Simulation summary

## ZrRh5Al4 (P4/mmm, no. 123)
GGA-PBEsol results
volume per atom: 13.9 Å³ per atom